DFT results

Formula  Symmetry  Case  Functional  Remark  Result
O-vacancy defect in a-In-Ga-Zn-O of metal composition In:Ga:Zn = 1:3:2 (atomic)  -  sample #2 (168 atoms), Fermi level at the CBM, relative to ½O2  HSE06 (relaxed in HSE06)  a learned potential made the glass; not checked against measurements  E_f + Em (lowest formation energy, long-range migration barrier), q = +2 4.55 eV
Ru segregated to the Σ11 (113)[1-10] symmetric tilt GB in face-centred cubic Rh  -  solute concentration per unit boundary area: 1.19 nm⁻²  r2SCAN meta-GGA  this method missed its lab check; the solute's site lies off the boundary plane  most negative segregation energy among the sites, from the most stable site in bulk Rh (negative = attractive) -0.01 eV
monoclinic (P21/c) Hf0.5Zr0.5O2 with S on 3.12% of the anion sites  -  cell and ions relaxed to zero stress, single Hf16Zr16O62S2 SQS cell  DFT-LDA  not checked against measurements  energy above the polar orthorhombic phase (Pca2_1) -51.7 meV per formula unit
electron-impact ion-pair formation from gas-phase WH6 giving rearranged WH5⁺ and H⁻  -  -  B2GP-PLYP-D3(BJ)//ωB97X-D3(BJ)  not checked against measurements  thermodynamic threshold (T = 0 K) 10.71 eV
zinc-blende GaP  F-43m  Mo on Ga's site, charge +1, 2 unpaired electrons, no free-carrier scattering, 1e20 defects/cm³  HSE06 (partly with r2SCAN force constants) + T-matrix and Boltzmann transport  the same calculation in r2SCAN missed its lab check on dopants that give free carriers; the defect's scattering is probably a little low; leaves out scattering by the defect's spin or reorientation; from a small supercell, whose images affect the defect strongly  lattice contribution to the thermal conductivity at 200 K 94.2 W/(m·K); lattice contribution to the thermal conductivity at 400 K 50.5 W/(m·K); lattice contribution to the thermal conductivity at 600 K 34.5 W/(m·K)
ZrO2 in the tetragonal P42/nmc phase with 6.25% silicon substitution on the cation sublattice  -  lattice-matched to the polar phase's (111) plane under 0% biaxial strain, own minimum-energy orientation, cation disorder from a single Zr30Si2O64 SQS  r2SCAN+rVV10  -  calculated density 5.883 g/cc; effective polar-mode frequency 210 cm^-1
Si dangling bond (backed by two N and one O) with P in place of the Si near the interface of SiO2 on Si3N4  -  0.7 angstroms inside the Si3N4 (amorphous) from interface 2  HSE06 hybrid DFT  one site in one model; this method missed its lab check  P-31 Fermi contact hyperfine constant A_iso of the most spin-polarized atom, charge state -1 230.5 MHz
[GeF3(OH)3]²⁻(aq)  -  six-coordinate octahedral, total spin 0  ωB97M-V/SMD//B3LYP-D4 with no outer waters  -  minimum germanium–fluorine Wiberg bond index 0.45; highest Wiberg bond index (WBI) between Ge and F 0.47; minimum Ge–OH Wiberg bond order 0.58; largest Ge–hydroxide Wiberg bond order 0.61
alpha-Al2O3  -  N_i, charge +1, spin 1, about C1 symmetry, nucleus: Al with 6 O at 1.79 to 1.99 Å, 2.4 Å from the atom with the most spin  r2SCAN on HSE06 geometries  a lower, rearranged state exists; the ground state is unsure; the isotropic part lacks core polarization  isotropic ²⁷Al HFCC 12.3 MHz; ²⁷Al dipolar hyperfine coupling b (A∥ = a_iso + 2b) 2.09 MHz
interstitial C inside the layer in free-standing monolayer 1T-PtSe2  -  -  r2SCAN+rVV10  -  q at EF = E_VBM + Eg/2 0.00 e
beta-Ga2O3  C2/m  vacancy on O's site, threefold (two octahedral Ga neighbors) O site, charge +2, no free-carrier scattering, 1e20 defects/cm³, averaged over directions  r2SCAN + T-matrix and Boltzmann transport  this method missed its lab check on dopants that give free carriers; the defect's scattering is probably a little low; a lower structure may have been missed; this charge state may not be the stable one  lattice contribution to the thermal conductivity at 200 K 18.2 W/(m·K); lattice contribution to the thermal conductivity at 400 K 10.0 W/(m·K); lattice contribution to the thermal conductivity at 600 K 7.06 W/(m·K)
Cu  Fm-3m  C-N interstitial pair, 108-site supercell, C–N distance 2.81 Å, 2 shared host neighbors, C coordinated by 6 Cu and N by 6 Cu  PBEsol on rescaled r2SCAN geometries  not checked against measurements  binding energy (positive for attraction) -0.344 eV
gaseous ZnHI⁺  -  doublet, cation of: hydridoiodozinc  ωB97X-D3(BJ)  -  vibrational wavenumber in the harmonic approximation (mode 1 out of 4, lowest first) 199 cm^-1; vibrational wavenumber in the harmonic approximation (mode 2 out of 4, lowest first) 310 cm^-1; vibrational wavenumber in the harmonic approximation (mode 3 out of 4, lowest first) 331 cm^-1; vibrational wavenumber in the harmonic approximation (mode 4 out of 4, lowest first) 2046 cm^-1
SiF3I adsorbed on Si-terminated IrSi(011) (axes b < a < c)  -  -  rev-vdW-DF2  -  F–Si bond distance in the adsorbate 1.58 angstrom; Si–I bond distance in the adsorbate 2.42 angstrom
RhH* → Rh* + H* dissociation on Si-terminated RhSi(011) (MnP type, axes b < a < c)  -  -  r2SCAN+rVV10//rev-vdW-DF2  this method puts whole depositions too far uphill  reaction energy for separately adsorbed reactants and products 0.20 eV
InGaZnO4 (indium gallium zinc oxide)  P2/m  Au_Ga, ordered-cation model, N↑ − N↓ equivalent to 0 μB at q = 0 and 1 μB at q = -1  HSE06 hybrid DFT  such values missed their lab check  luminescence band width at 0 K for capture of a hole by the defect with charge -1 0.40 eV
amorphous In-Ga-O with In:Ga = 1:2  -  O atom (bonded to 2 In and 2 Ga at 1.92 to 2.32 Å), quenched, defect-free, sample ID 2  r2SCAN meta-GGA  such values missed their lab check; a learned potential made the glass  NQCC C_Q for ¹⁷O 3.35 MHz; EFG asymmetry parameter η 0.24
a shorted capacitor of tetragonal (P4mm) BaTiO3 (001) between Ir-ended IrAl(001) electrodes  -  16 cation planes thick, ending in TiO2 below and BaO above, CsCl-type IrAl strained to fit the film, abrupt single-domain model, polarized toward the top interface  TASK on r2SCAN+rVV10 geometries  not checked against measurements; the electrode is strained by up to 6.2%  out-of-plane electric field E_film (negative if opposed to the polarization P) 1.2 MV/cm
one Ir atom on free-standing graphene with a six-atom hole (one ring) whose 6 rim atoms are replaced by O  -  -  HSE06+rVV10 on r2SCAN+rVV10 geometries  not checked against measurements; assumes that the spin changes freely  Eb for penetration through the sheet, from the landing site 1.93 eV
CaSi2 (calcium silicide)  R-3m  single Si self-diffusion hop by the vacancy mechanism, Si(6c) → Si(6c) jump between equivalent sites, d = 3.87 Å, fractional displacement (0, 1, 0), site with nearest neighbor Si at 2.43 Å  PBEsol + a wind-force scattering model  the same calculation in r2SCAN missed its lab check; the scattering model may not suit this case; may be far off, as the crystal has few carriers; the jump passes through an intermediate minimum  electromigration wind-force coefficient K, Z*_wind × ρ, with j parallel to the jump vector (negative = force in the direction of electron flow) -386 uOhm cm
zinc-blende SiC  -  B_C-B_C associate, charge-state-specific ground-state geometry  r2SCAN meta-GGA  not checked against measurements  lowest principal elastic dipole moment at charge +1 and EF = Ev (positive sign: defect expands the lattice) -1.7 eV; middle of the three eigenvalues of the elastic dipole P, charge state q = +1, Fermi level pinned at the VBM, P > 0 for expansion 16.8 eV; largest eigenvalue of the defect force-dipole tensor at charge +1, with the Fermi level at the valence band edge (positive when the defect expands the lattice) 22.5 eV
gaseous Ru(Me-amd)  -  name: (N,N'-dimethylacetamidinato)ruthenium  CCSD(T)//ωB97X-D3(BJ)  not checked against measurements; a ground state's spin is unsure; not a one-electron transition, so may not be a spectrum's first strong band  VIE 6.30 eV
interstitial H near the interface of GeO2 on Ge(001)  -  2.4 Å into the amorphous GeO2 from interface 1, bonded to 1 O at charge +1, bonded to 1 O at charge -1  HSE06 hybrid DFT  one site in one model; shallow levels aren't counted; the H stays a proton, with its electrons on the stack's own atoms  stable defect charge at EF − EV = 0, with EV that of Ge 0.00 e; charge state of lowest formation energy at the Ge conduction band minimum -1 e
Mn_Ir defect 2.2 Å below the Ir(111) surface  -  -  BEEF-vdW on rescaled rev-vdW-DF2 geometries  the same calculation in rev-vdW-DF2 missed its lab check on pure metals  substitutional defect formation energy E_f (μ_Mn from the isolated atom, μ_Ir from the elemental solid) -4.30 eV; ΔE_seg (this site minus the equivalent site at 4.4 Å depth) -0.34 eV